First-principles data

With r2SCANh, we obtain for Pb₁₆Ti₁₅RuO₄₈ (I4/mmm) a mean atomic volume of 12.1 A^3/atom.
With r2SCAN+rVV10, we obtain for NaPaO₃ (100) (Pm-3m) an IP of 4.07 eV.